DFT results

## Sr3Ca5N4F4 in No. 8
HSE06 results
remark: doubtful
hole conductivity effective mass (directional harmonic mean): 2.343 m_e

## SnSi3GeO9 in No. 5
PBEsol results
remark: doubtful
hole conductivity effective mass (directional harmonic mean): 4.013 m_e